KNa2P in Pmmn, orthorhombic; DFT (PBEsol) (remark: doubtful: the gap is so narrow that the bands may be inverted); electron effective mass: 0.09 m0
InAlSe2 in Cc; BEEF-vdW; electron effective mass: 0.27 m0
BaBi2O6 in Fddd, orthorhombic; r2SCAN+rVV10; electron effective mass: 0.44 m0
InSbS3 in C2/m, monoclinic, freestanding sheet, 1 layer; HSE06+D3 (remark: doubtful: the result may have an error that comes from the set-up or the analysis); electron effective mass: 0.33 m0
Ba2MgB2S6 in C2/m, monoclinic; DFT (PBEsol); electron effective mass: 0.65 m0
CsLiSeO4 in F-43m, cubic; HSE06 hybrid DFT; electron effective mass: 0.57 m0
BeTlSbCl6 in P3, trigonal; EV93; electron effective mass: 1.74 m0
Li8ZnCdN4 in P2/m, monoclinic; DFT-LDA; electron effective mass: 0.59 m0
barium hafnium sulfide (BaHfS3) in R-3c, rhombohedral; DFT (PBEsol); electron effective mass: 0.30 m0
FrLiAg2S2 in C2/m, monoclinic; DFT (PBEsol); electron effective mass: 0.39 m0
In5Ga3Te4Se4 in Cm, monoclinic, freestanding sheet, 2 layers; r2SCAN+D3(BJ); electron effective mass: 0.30 m0
Sn2S3Se in Cm, monoclinic, freestanding sheet, 2 layers; r2SCAN+D3(BJ) (remark: doubtful); electron effective mass: 0.38 m0
In5P3As2 in C2, monoclinic; HSE06 hybrid DFT; electron effective mass: 0.06 m0
Ba3SrPo4 in Pm-3m; WC; electron effective mass: 0.35 m0
PbCdI4 in C2/m, monoclinic; DFT-LDA; electron effective mass: 0.38 m0
SbSeO in C2, monoclinic, freestanding sheet, 1 layer; rVV10; electron effective mass: 0.59 m0